formula & symmetry & case & method & result \\
\hline
HfTiNbSi6 & Imm2, #44 & (110)-oriented surface, film 9.1 angstroms in thickness & r2SCAN meta-GGA & surface energy σ 1.5 J/m^2 \\
MgSc5Ni4 & P4/mmm, #123 & (110)-oriented surface, film 6.7 angstroms in thickness & r²SCAN+rVV10 & E_vac − EF 3.6 eV \\